Simulation summary

crystal, symmetry, case, theory, remark, result
Ti5WZn2, I4/mmm, "niobium at the titanium position (NbTi) (next to 8 Ti, 2 W and 4 Zn), 1 of 20 replaced", PBEsol, -, "near-Fermi-level density of states (DOS, window half-width ≈ 0.4 eV) 1.242 states/eV per atom"
Ga5N4As, R3m, -, LDA, -, "near-Fermi-level density of states (DOS, window half-width ≈ 0.4 eV) 0.103 states/eV per atom"
WVO4(001) surface, P-421m, t_film = 11.1 Å, PBEsol, doubtful: the cell isn't fully relaxed, "near-Fermi-level density of states (DOS, window half-width ≈ 0.2 eV) 0.430 states/eV per atom; spin polarisation near the Fermi level 11.87 %; maximum spin magnetic moment on a single atom 1.420 Bohr magnetons"
Ti3PtC2, P63/mmc, "neutral native carbon interstitial (C_i), 48-atom cell, chemical potentials of the pure elements", r2SCAN, -, defect formation enthalpy ΔHf 0.61 eV
La12AgAl3, P4/mmm, -, HISS, -, "near-Fermi-level density of states (DOS, window half-width ≈ 0.4 eV) 0.976 states/eV per atom"
Na4InBr5, I4/m, -, HSE06, -, V/N 29.4 Å3/atom
Cs2PdH4(100) surface, P42/mnm, t_film = 6.1 Å, BEEF-vdW, -, ionisation energy 4.22 eV
AuNi3Sn3, Cm, "(010) surface, 10.0 Å film", HSE06, doubtful: it includes the strain energy of another functional's geometry, surface energy σ 1.24 J m⁻²
Ca2SnSe4(010) surface, Pbam, t_film = 5.8 Å, HSEsol, -, computed minimum direct band gap 1.897 eV
V3Rh2Pt, P4/mmm, -, r2SCAN, -, V/N 13.6 Å3/atom
Sn4GeS4Se6, Cm, "sheet, 1 layer", HISS, -, ionisation energy 6.90 eV
Cd4Hg2Se3Te3, P3m1, "silver at the mercury position (AgHg) (next to 1 Se and 3 Te), 1 of 6 replaced", r2SCAN+rVV10, doubtful: it includes the strain energy of another functional's geometry, ΔE_sub 0.44 eV
ScCr2AlS6, R3, "Cd substituting for Al, 1 in 4", PBEsol, -, total magnetic moment per cell 23 Bohr magnetons; maximum spin magnetic moment on a single atom 2.670 Bohr magnetons
ordered PbSe0.5Te0.5(11-20) surface, R3m, t_film = 4.3 Å, SOGGA, -, surface energy σ 0.30 J m⁻²
LuZrCoNiAl, Pmm2, -, BEEF-vdW, doubtful: it includes the strain energy of another functional's geometry, E_form -0.47 eV per atom
ω-titanium, -, "substitutional rhodium impurity (RhTi) (11-fold site), 1 of 36 replaced", r2SCAN, -, cell parameter a 4.553 angstrom; c-axis lattice parameter 2.828 angstrom; average nearest-neighbor distance at the 11-coordinate dopant site 2.878 angstrom; volume change per atom -0.527 %
Y7Pd2Se2(010) surface, Imm2, t_film = 15.2 Å, HSE06, -, vacuum work function 3.60 eV
Ge4C(110) surface, C2/m, t_film = 7.2 Å, AM05, -, vacuum work function 4.16 eV
K2AuCoO4, Amm2, -, PBEsol+U, -, maximum spin magnetic moment on a single atom 2.893 Bohr magnetons
ordered Mo3Sb0.5As0.5, Pm-3, -, PBEsol, -, bulk modulus B 242 GPa
Ti3Zn2Ga(101) surface, P4/mmm, t_film = 8.1 Å, r2SCAN, -, "near-Fermi-level density of states (DOS, window half-width ≈ 0.2 eV) 1.250 states/eV per atom"
Y5AgIn4, P4/mmm, "(110) surface, 10.0 Å film", r2SCAN, -, surface energy σ 0.95 J m⁻²
MgPb2Se3(10-10) surface, P-3m1, t_film = 3.6 Å, r2SCAN, -, EA 3.63 eV
CoCu7(010) surface, P21/m, t_film = 6.2 Å, PBEsol, -, vacuum work function 4.58 eV